Calculated properties

orthorhombic AgAu3Cs4O4 in Fmm2, #42, substitutional Pb impurity at the Au site (site 1 of 2), 1 in 9 by r2SCAN+rVV10 (remark: doubtful: it includes the strain energy of another functional's geometry) => substitution energy 0.70 eV
In2TeSe in P1, neutral Te-on-Se antisite (site 4 of 4), 32-atom cell by PBE+D3(BJ) => theoretical widest gap near the Fermi level 0.402 eV, theoretical gap between filled and empty levels 0.402 eV
Te-I, (0001) face, 9.9 Å film by MS2 => work function 4.57 eV; vs experiment: Te (P3121): work function 4.7 eV (contact potential)
monoclinic Co6Ir in C2/m, #12, (100) face, 12.4 Å film by MACE-MPA-0 (machine-learned potential) => surface energy 2.32 J/m2
orthorhombic CN2Ta2W in Amm2, #38 by PBEsol => lattice constant a 2.852 Å, lattice constant b 8.775 Å, lattice constant c 5.055 Å, density 15.38 g/cm³, mean distance to the nearest neighbour 2.197 Å, shortest distance between two atoms 2.179 Å
Gd4Lu3ScO12 in P-1 by HSE06 => net moment 1.40 μB/atom
tetragonal ordered Si1.5Ge0.5C in I-4m2, #119, (100) face, 8.1 Å film by PBEsol => density of states within about 0.2 eV of the Fermi level 0.188 states/eV per atom
VFe2Al in Fm-3m by PW91 => density of states within about 0.4 eV of the Fermi level 0.287 states/eV per atom
rhombohedral AlInS3 in R32, #155, substitutional Ge impurity at the Al site, 1 in 6 by PBEsol => lattice constant a 6.338 Å, lattice constant c 16.97 Å, mean distance from the doped site to its 6 nearest neighbours 2.537 Å, change in volume per atom 1.259 %
monoclinic ordered Ge0.5Si0.5O2 in Pc, #7, (010) face, 15.3 Å film by PBEsol => surface energy 1.77 J/m2
Cu in Fm-3m, (111) surface, 10.3 Å film by LDA => density of states within about 0.2 eV of the Fermi level 0.315 states/eV per atom
tetragonal Al3Au3Ni2 in P4mm, #99, (110) face, 9.2 Å film by PBEsol => mean distance to the nearest neighbour 2.529 Å, distance between the film's outermost nuclei 7.304 Å, shortest distance between two atoms 2.381 Å
Sb2Se3, freestanding sheet by HSEsol => ionization energy 6.08 eV
orthorhombic Cd2PbS3 in Imm2, #44, (100) face, 8.4 Å film by PBEsol => ionization energy 5.11 eV
rhombohedral ordered Mg0.5Zn0.5O in R-3m, #166, (11-20) face, 6.1 Å film by PBEsol => electron affinity 3.89 eV
rhombohedral AlCo in R-3m, #166, neutral vacant Co site, 32-atom cell by PBEsol (remark: doubtful) => net spin moment of the cell 8.873 μB